Calculated properties

With r²SCAN, we obtain for the H$_\text{i}^{0}$ defect in ThIrSi$_{3}$ (thorium iridium silicide) [I4mm, No. 107] (25-atom cell) a largest shift of a host atom of 0.137 Å.

Calculations on the Zn$_\text{i}^{0}$ defect in intermetallic SrPd$_{2}$Zn [C2/m, No. 12] (36-atom cell) with r²SCAN yield a largest shift of a host atom of 1.116 Å.

Calculations on the v$_\text{Ni}^{0}$ defect in intermetallic Ti$_{3}$Mo$_{2}$Ni [P4/mmm, No. 123] (24-atom cell) with r²SCAN yield a largest shift of a host atom of 0.059 Å.

Calculations on the Sc$_\text{i}^{0}$ defect in Y$_{2}$Sc$_{2}$GaN$_{5}$ (yttrium scandium gallium nitride) [R$\bar{3}$m, No. 166] (30-atom cell) with r²SCAN yield a largest shift of a host atom of 0.833 Å.

With r²SCAN, we obtain for the Sr$_\text{i}^{0}$ defect in intermetallic Ba$_{3}$Sr$_{2}$Ca [Cmmm, No. 65] (24-atom cell) a largest shift of a host atom of 2.958 Å.

With r²SCAN, we obtain for a neutral B interstitial in Ru2Co3Ni [Pm] (36-atom cell) a largest shift of a host atom of 0.172 Å.

With r²SCAN, we obtain for the As$_\text{i}^{0}$ defect in ordered In$_{0.75}$Ga$_{0.25}$As [P$\bar{4}$m2, No. 115] (32-atom cell) a largest shift of a host atom of 1.274 Å.

With r²SCAN+D3(BJ), we obtain for the I$_\text{i}^{0}$ defect in I [Cmcm, No. 63] (32-atom cell) a largest shift of a host atom of 1.831 Å.

Calculations on the H$_\text{i}^{0}$ defect in BaAlP$_{2}$O$_{8}$ [P$\bar{3}$m1, No. 164] (36-atom cell) with r²SCAN yield a largest shift of a host atom of 0.204 Å.

Calculations on a neutral F interstitial in Fr2KAgF6 [Fm-3m] (30-atom cell) with r²SCAN yield a largest shift of a host atom of 0.339 Å.

Calculations on the O$_\text{i}^{0}$ defect in Ca$_{3}$MnNiO$_{6}$ (calcium manganese nickel oxide) [R$\bar{3}$c, No. 167] (44-atom cell) with r²SCAN (remark: not the ground state) yield a largest shift of a host atom of 1.045 Å.

With r²SCAN, we obtain for the Cd$_\text{i}^{0}$ defect in ordered CdS$_{0.875}$Se$_{0.125}$ [Pmm2, No. 25] (32-atom cell) a largest shift of a host atom of 0.357 Å.

With r²SCAN, we obtain for the F$_\text{i}^{0}$ defect in ordered PbCdS$_{1.5}$Te$_{0.5}$ [P1, No. 1] (32-atom cell) a largest shift of a host atom of 0.436 Å.

With r²SCAN, we obtain for the Y$_\text{i}^{0}$ defect in intermetallic YCuZnAl$_{2}$ [I4mm, No. 107] (25-atom cell) a largest shift of a host atom of 1.368 Å.

Calculations on the Li$_\text{i}^{0}$ defect in LiZnBO$_{3}$ [P$\bar{1}$, No. 2] (48-atom cell) with r²SCAN yield a largest shift of a host atom of 1.450 Å.

Calculations on the C$_\text{i}^{0}$ defect in MgIn$_{5}$Se$_{8}$ (magnesium indium selenide) [I$\bar{4}$m2, No. 119] (28-atom cell) with r²SCAN yield a largest shift of a host atom of 1.743 Å.

With r²SCAN, we obtain for the O$_\text{i}^{0}$ defect in intermetallic Ca$_{5}$Mg [P4/mmm, No. 123] (24-atom cell) a largest shift of a host atom of 0.217 Å.

Calculations on a neutral In interstitial in La10In3Sb3 [P-62m] (32-atom cell) with r²SCAN yield a largest shift of a host atom of 0.923 Å.

With r²SCAN, we obtain for the H$_\text{i}^{0}$ defect in GeSi$_{11}$ [R3, No. 146] (48-atom cell) a largest shift of a host atom of 0.444 Å.

With r²SCAN, we obtain for the B$_\text{i}^{0}$ defect in intermetallic Sc$_{2}$HfIr$_{9}$ [P4/mmm, No. 123] (24-atom cell) a largest shift of a host atom of 0.142 Å.

With r²SCAN, we obtain for the Cu$_\text{i}^{0}$ defect in K$_{2}$ZnTe$_{2}$ (potassium zinc telluride) [C2/c, No. 15] (30-atom cell) a largest shift of a host atom of 0.471 Å.

With r²SCAN, we obtain for the Zr$_\text{i}^{0}$ defect in intermetallic Mg$_{3}$Hf$_{3}$Zr [P6$_{3}$/m, No. 176] (28-atom cell) a largest shift of a host atom of 2.343 Å.

Calculations on a neutral Sb interstitial in In2GaSb3 [Cm] (30-atom cell) with r²SCAN yield a largest shift of a host atom of 1.532 Å.

Calculations on the O$_\text{i}^{0}$ defect in Ba$_{4}$ScNb$_{3}$O$_{12}$ (barium scandium niobium oxide) [Im$\bar{3}$m, No. 229] (40-atom cell) with r²SCAN yield a largest shift of a host atom of 1.058 Å.

Calculations on the Mg$_\text{i}^{0}$ defect in intermetallic MgPt$_{6}$Bi [P4/mmm, No. 123] (32-atom cell) with r²SCAN yield a largest shift of a host atom of 0.628 Å.

With r²SCAN, we obtain for a neutral H interstitial in BaSrFeO4 [Cmcm] (28-atom cell) a largest shift of a host atom of 0.500 Å.

Calculations on the v$_\text{O}^{0}$ defect in HCoO$_{2}$ [R$\bar{3}$m, No. 166] (64-atom cell) with r²SCAN yield a largest shift of a host atom of 0.209 Å.

Calculations on the Sb$_\text{i}^{0}$ defect in half-Heusler MgCuSb [F$\bar{4}$3m, No. 216] (24-atom cell) with r²SCAN (remark: doubtful: a label or description may not fit the structure that was computed) yield a largest shift of a host atom of 3.185 Å.

With r²SCAN, we obtain for the neutral C interstitial in rhombohedral AgBa<sub>6</sub>N [R-3] (simulation box of 32 atoms) a largest shift of a host atom of 0.624 Å.

Calculations on the Al$_\text{i}^{0}$ defect in intermetallic MnAl$_{5}$ [P2$_{1}$/m, No. 11] (36-atom cell) with r²SCAN yield a largest shift of a host atom of 1.192 Å.

With r²SCAN, we obtain for the H$_\text{i}^{0}$ defect in Ba$_{2}$Pd$_{6}$AlB (barium palladium aluminum boride) [C2/m, No. 12] (30-atom cell) a largest shift of a host atom of 0.076 Å.

Calculations on a neutral O interstitial in Sn2S3Te [P1] (24-atom cell) with r²SCAN+D3(BJ) yield a largest shift of a host atom of 0.574 Å.